Calculated properties

[DFT-LDA] Y3TiN in Pm-3m (remark: doubtful): near-Fermi-level density of states (DOS, window half-width ≈ 0.2 eV) = 1.375 states/eV per atom, highest spin magnetic moment among all atomic sites = 1.075 Bohr magnetons